DFT results

Ru substituting for Co at the coincidence interface of Si-terminated CoSi₂(111) with Si-terminated 3C-SiC(111), substitution at the most open Co site, coverage one solute per 1.10 nm², 9 and 13 surface cells matched, relative rotation 13.9°, SiC strained 1.5% and 1.5% | DFT (r2SCAN) (remark: not checked against measurements; an idealized interface, with no sites tried inside the SiC) | impurity segregation energy with respect to a substitutional lattice site in bulk CoSi₂ (negative if bound) -0.78 eV
dried amorphous SiO₂ surface with strained, exposed Si and a free OH density of 1.4 nm⁻², C atom (in C6H16NSi; bonded to 3 H and C; one of 4 alike) of reacted SiH3(NiPr2) (split into C6H16NSi (on O) and H (on Si)), surface coverage 0.69 nm⁻² | r2SCAN ΔSCF on r2SCAN+rVV10 geometries (remark: not checked against measurements; one small patch, and a learned potential made the glass; the surface is metastable, as it has a lower form; other products may be lower) | C 1s binding energy minus that of C bonded to 3 H and C in gaseous SiH₃(NiPr₂) -0.24 eV | initial-state C 1s binding energy shift with respect to C bound to 3 H and another C in gaseous SiH₃(NiPr₂) 0.43 eV
amorphous In-Ga-Zn oxide (In:Ga:Zn = 4:1:1), O atom (bonded to 3 In; 3.45 Å from the defect) at interstitial H (charge -1; as a hydroxyl; nearest metals In at 2.6 Å, In at 2.7 Å, In at 2.8 Å, Zn at 3.2 Å and In at 3.2 Å) | LAK on r2SCAN geometries (remark: such values missed their lab check; a learned potential made the glass; it may ionize in a larger cell; metals trap two of the electrons, and in HSE06 such forms are almost never as stable as charge +1) | nuclear quadrupole coupling constant C_Q of ¹⁷O 4.49 MHz
adsorbate-free Ru(0001), one impact of a neutral 5 eV H atom, incidence: normal, impact parameters: 0.77 Å (first-layer Ru) and 1.30 Å (Ru, 2.0 Å deep), slab temperature: 0 K, depth origin: topmost host atom, positive downward | r2SCAN molecular dynamics (remark: one trajectory, not a mean; leaves out the loss to the electrons, which may be larger) | kinetic energy of the impinging particle at a simulation time of 11.6 fs 6.95 eV | kinetic energy of the impinging particle at a simulation time of 15 fs 6.76 eV | kinetic energy of the impinging particle at a simulation time of 18.4 fs 7.09 eV | kinetic energy of the impinging particle at a simulation time of 24.1 fs 5.20 eV | kinetic energy of the impinging particle at a simulation time of 28.1 fs 4.94 eV
ordered AlSb₀.₇₅As₀.₂₅ [P4̄3m], point defect Agᵢ, ordered alloy, chemical potentials referenced to the elemental phases | r2SCAN+rVV10 with HSE06 band edges (remark: a lower state may be missing; not checked against measurements) | energy of defect formation with the Fermi level at the gap centre 1.12 eV | stable charge state q at midgap EF 1 e
hexagonal CdS, point defect Sc_Cd | r2SCAN+rVV10 | Bader charge of the Sc atom in charge state +1 1.87 e
bare In0.5Ga0.5As(110), etch step (*AsH)(*Br)2GaBr → the surface without it + GaBr3(g) (GaBr3 leaving; once the site has reacted with 3 HBr), 1.46 nm² cell | RPBE//r2SCAN+rVV10 (remark: not checked against measurements; no saddle was found; the alloy is an ordered stand-in) | activation energy 0.44 eV
a-InGaZnO₄ (6.9 OH/nm²), band of the umbrella of CH3 bonded to C (mixed with the wag of CH2 bonded to C and O; 3 modes per cell) at the reacting site after the step O-H* + Si(OEt)4 → O-Si(OEt)3* + EtOH, 1.2 nm² surface cell | r2SCAN+rVV10 (remark: not checked against measurements; one small patch, and a learned potential made the glass; the product may have lower forms) | IR intensity per cell with the field normal to the surface 1.4 km/mol
4H-SiC [P6₃mc], P_C-Ti_Si associate, on the quasi-cubic site of C and the quasi-cubic site of Si, net spin 0 μB at charge +1 and 1 μB at charge 0 | DFT (r2SCAN) (remark: such values missed their lab check) | emission FWHM at 0 K for hole capture in charge state 0 0.37 eV
Ge-substituted γ-InSe (R3m, 2% Ge on the In site, 3.4×10²⁰ cm⁻³), no SOC, bulk layered, periodic neutral dopants at the undoped r2SCAN+rVV10 lattice constants, 3m site beside 3 Se and 1 In, upper half of the layer in z | TASK on r2SCAN+rVV10 geometries (remark: not checked against measurements; another form is close in energy, and other methods may prefer it) | ΔE_VBM (doped minus undoped, host cores aligned) -0.009 eV | unfolded spectral weight of the valence band maximum 100 % | percentage contribution of germanium to the valence band maximum (VBM) 0.3 % | energy of the minority-spin valence band edge relative to the majority-spin edge 0.010 eV
H₂* dissociation to 2 H* on NiAl(110) (Al/Ni termination, 8.5 CH₃/nm² precoverage), supercell area of 0.94 nm² | RPBE//rev-vdW-DF2 (remark: DFT didn't follow the whole path; it binds differently on the clean surface) | ΔΔE_TS (covered − clean, each vs. gas phase) 0.80 eV
Co_i in Si-rich a-SiN:H with 13 at.% H, εF = Eg/2, referenced to the VBM | DD-PBE0 on r2SCAN geometries (remark: not checked against measurements; the glass is a bond-switching model; no lower charge was tried; this method may prefer other sites) | thermodynamically stable charge state -1 e
ZrCp(NMe2)3 adsorbed on W(110), with half a layer of O in threefold hollows (2×1), coverage 0.88 per nm², reacted: split into ZrC9H17N2 (on O) and C2H6N (on W), 1 Zr-N and 1 C-H bonds opened and 1 N-H bond formed | r2SCAN+rVV10 (remark: not checked against measurements; other products may be lower) | energy of reactive adsorption from the gas phase, negative for exothermic adsorption -2.99 eV
CoSi [P213], interstitial I, I takes a site of Si and pushes that atom out, under 1 bar each of HI and H2, if no compound forms | r2SCAN+rVV10 on rescaled r2SCAN geometries (remark: not checked against measurements; the small cell strains the interstitial, raising its energy) | base-10 logarithm of the solid solubility of iodine at 100 °C in atoms per matrix atom -170.9 | base-10 logarithm of the solid solubility of iodine at 400 °C in atoms per matrix atom -97.2 | base-10 logarithm of the solid solubility of iodine at 800 °C in atoms per matrix atom -62.9
aqueous-phase hydrolysis of the Si-O linkage by H₃O⁺ in the SiF₃-OSiH₃ cluster representing SiO₂, etchant 1 mol dm⁻³, 1 additional explicit solvent water, associative mechanism | ωB97M-V/C-PCM//B3LYP-D4 (remark: this method missed its lab check; with so few waters the separated reactants lie too high, so the etchant seems too reactive) | ΔG of the reactant complex vs. separated reactants (25 °C) 39.3 kJ/mol | G_rel of the 1st TS (forming Si–O bond, 25 °C, zero at separated reactants) 87.8 kJ/mol | Gibbs energy change from the separated reactants to the first intermediate (adduct) at 25 °C 85.2 kJ/mol | Gibbs energy ΔG at 25 °C of transition state 2 (2 hydrogen transfers) referenced to infinitely separated reactants 107.7 kJ/mol | Gibbs free energy of the product complex relative to the separated reactants at 25 °C 63.2 kJ/mol
reactant complex of the gas-phase abstraction Ni(EtCp)2 + CH3 → Ni(cyclo[C(CH2CH2)CHCHCHCH])(EtCp) + CH4, spin-1/2 state | ωB97X-D3(BJ) | C–H distance (bond broken in the reaction) 1.10 angstrom | C-H Mayer bond order (bond broken by the reaction) 0.97 | C–H distance (bond formed in the reaction) 3.53 angstrom | Mayer bond order of the C–H bond formed in the reaction 0.00
reactant complex of the gas-phase protolysis Ir(acac)(CO)2 + (CH3)2NNH2 → Ir(CH3N(CH3)NH)(CO)2 + Hacac, singlet; Hacac: acetylacetone (enol), acac: acetylacetonate | PBE0-D3(BJ)//ωB97X-D3(BJ) (remark: not checked against measurements) | enthalpy change from the free reactants at 298 K -25.1 kJ/mol
GaAs [F4̄3m], ordered Mn-for-Ga substitution (1 per 8 Ga sites), cell formula Ga₇MnAs₈, SG F4̄3m, charge 0, shear plane (111), shear direction [112̄], other σij = 0 | DFT (r2SCAN) | ΔV/V0 at shear strain γ = 21% -1.2 % | ΔV/V0 at shear strain γ = 24.5% -1.7 % | ΔV/V0 at shear strain γ = 28% -2.2 % | ΔV/V0 at shear strain γ = 31.5% -2.9 % | ΔV/V0 at shear strain γ = 33.3% -3.4 % | ΔV/V0 at shear strain γ = 35% -3.9 %
hydroxylated monoclinic ZrO2(-111), with 4.5 bridging OH per nm², F atom (bonded to W; one of 3 alike) of intact adsorbed WF6, coverage 0.75 per nm² | r2SCAN on r2SCAN+rVV10 geometries (remark: a bond of the surface opens; less sure, as electrons probably drifted into a level that the hole pulls down) | QTAIM charge of F in the presence of the core hole, including the hole's charge 0.06 e | extra electrons in the adsorbate's Bader volumes with the core hole relative to the ground state (overestimate of charge transfer) 0.35
the gas-phase protolysis BCl2NH2 + NH3 → BCl(NH2)2 + HCl | ωB97M-V//ωB97X-D3(BJ) | transmission coefficient κ (Eckart tunneling, highest TS, 100 °C) 1.1 | transmission coefficient κ (Eckart tunneling, highest TS, 200 °C) 1 | transmission coefficient κ (Eckart tunneling, highest TS, 300 °C) 1 | transmission coefficient κ (Eckart tunneling, highest TS, 400 °C) 1
ZrHCl₃ + SiH₄ → ZrH₂Cl₂ + SiH₃Cl ligand-exchange transition state in the gas phase, singlet pathway | ωB97X-D3(BJ) | magnitude of the imaginary wavenumber 242 cm⁻¹ | d(Zr–Si) of the additional bond between the reactants 2.77 angstrom | Mayer bond order of the additional Zr–Si bond between the two reactants 0.37 | d(Zr–H) of the additional bond between the reactants 2.23 angstrom | Mayer bond order of the additional Zr–H bond between the two reactants 0.19 | total Hirshfeld charge of the reactant 1 fragment -0.07 e
amorphous indium zinc oxide with an atomic In:Zn ratio of 5:1, In atom (bonded to 5 O at 2.04 to 2.18 Å), pristine structure from quench run 5 | DFT (r2SCAN) (remark: such values missed their lab check, which had only other elements; a learned potential made the glass) | indium-115 quadrupolar coupling C_Q 167 MHz | asymmetry parameter η of the electric field gradient tensor 0.53
ferroelectric orthorhombic HfO₂, Al_Hf-Al_Hf associate, charge -1, spin 1/2, about C1 symmetry, nucleus: Al with 6 O at 1.86 to 2.03 Å, part of the defect, 1.86 Å from the atom with the most spin | DD-PBE0 on HSE06 geometries (remark: this charge is never the stable one; the electron may be partly the host's own) | ²⁷Al nuclear quadrupole coupling constant (NQCC) -6.36 MHz | Voronoi spin population of the atom -0.009 electrons
amorphous In-Ga oxide (In:Ga = 1:5), 12 O atoms (those within 4 Å of the defect) at interstitial H (charge -1; as H on metal; nearest metals Ga at 1.5 Å, In at 2.2 Å, Ga at 2.7 Å, Ga at 3.1 Å and Ga at 3.2 Å) | DFT (r2SCAN) (remark: not checked against measurements; a learned potential made the glass; usually not the lowest form at this charge; without the cell's charged background, about 0.2 eV higher per unit of positive charge) | mean O 1s ΔBE (initial state, same atoms, defective minus defect-free) -0.17 eV
F_i at the (111) twin boundary in MnP-type NiSi, most stable interstitial site that displaces no host atom, one solute atom per 1.14 nm² | DFT (r2SCAN) (remark: not checked against measurements) | E_seg relative to a bulk NiSi interstitial site (negative = bound) -1.56 eV
interstitial H at the coincidence interface of C54 TiSi2(001) with N-terminated wurtzite AlN(000-1), one solute atom per 0.79 nm², matched at 4:9 surface cells, rotated by 0.1°, AlN strained by 2.5% and 1.9%, with a the shortest axis and c the longest | DFT-PBEsol (remark: the same calculation in r2SCAN missed its lab check; an idealized interface, with no sites tried inside the AlN; on the faces it's nearly two separate defects; the conductor would break within itself first; the fracture surfaces are metastable) | ΔW_sep per solute atom (Rice-Wang), solute on the TiSi₂ fracture surface, negative for embrittlement -0.79 eV
bixbyite-structure In₂O₃(111) surface hydroxylated with 3.4 bridge-bonded OH per nm², reaction O-H* + GaCl3 → O-GaCl2* + HCl (first ligand exchange), 1.78 nm² supercell | ωB97M-V//r2SCAN+rVV10 (remark: r2SCAN+rVV10 missed its lab check on barriers; other bonds change too; the saddle covers only part of the step) | forward reaction barrier from the adsorbed state 1.64 eV | TS energy vs. separated reactants -1.09 eV | reverse activation energy from an intermediate 1.65 eV | max(Ej − Ei) over all states i and later states j of the reaction path, including the desorbed state 1.64 eV
adsorbate-free Mo(110) surface, ordered monolayer of the sulfonic acid C10H5F17O3S (R-SO3H → RSO3* + ½ H2, R = 1H,1H,2H,2H-perfluorodecyl), 2.38 molecules/nm², 1 per cell | BEEF-vdW on rev-vdW-DF2 geometries (remark: this kind of calculation missed its lab check; such changes were mostly too negative) | change in work function after coating (Δφ) -1.23 eV
oxygen vacancy in amorphous In–Si–O (In:Si = 5:1), per-site values, averaged | DD-PBE0 (remark: a learned potential made the glass; not checked against measurements; leaves out sites that trap nothing, so probably too deep for the whole film; some of its traps are shallow in r2SCAN, and may ionise in a larger cell) | transition level ε(0/+2) measured down from the CBM -0.18 eV | thermodynamic transition level ε(+2/0) measured downwards from the CBM, after any downhill hop in each charge state -0.37 eV | +2/0 transition level below the conduction band, with both charges kept at one site -0.03 eV
Zn and Ti co-doped wurtzite AlN (16.7% and 16.7% of cation sites, respectively), (0001)-oriented film at -3% biaxial strain, single Al₃₂Zn₈Ti₈N₄₈ special quasirandom structure, lowest unconstrained polarization-switching path found for 48 formula units | DFT (r2SCAN) (remark: not checked against measurements) | ΔEsw (switching barrier) 85.1 meV per formula unit
Y dopant on the Hf site at the 180° (010) domain wall in orthorhombic Pca2_1 Hf₀.₅Zr₀.₅O₂, tetragonal-preserving, in-register wall, planar cation ordering alternating along c, -1% biaxial strain normal to the polar direction, q=-1, defect at (0, 0, 0) in non-polar parent coordinates, wall area per defect 53 Å² | PBEsol on r2SCAN+rVV10 geometries (remark: not checked against measurements; the wall slides freely from some places; the wall is held partway through a step, so it depends on the defects' spacing; uncorrected for its images' field, which can attract the wall) | binding energy between defect and domain wall, Eb > 0 for attraction 0.256 eV
β-Si₃N₄ [P6₃/m], point defect Irᵢ, charge -2, spin 1/2, about C3h symmetry, nucleus: Si with 4 N at 1.71 to 1.74 Å, 3.98 Å from the atom with the most spin, mean of 6 alike | r2SCAN on HSE06 geometries (remark: this charge is never the stable one) | Voronoi spin population of the atom 0.002 electrons